Q: What does rev-vdW-DF2 give for cleavage of TaCl5* into TaCl4* + Cl* on an Al3Ta(110) slab terminated by Al and pre-covered by 3.6 CH3CH(CH2)CH3 per nm² (surface cell area 1.4 nm²) (remark: the layer rearranges into a higher form than its reference, and a lower one may exist)?
A: The breaking Ta-Cl bond distance at the TS is 3.30 Å, the ν_imag of the transition state (magnitude, slab frozen) is 6 cm^-1, the q_Bader(ads) at the TS is -1.99 e and the zero-point energy correction to the forward activation energy is -0.01 eV.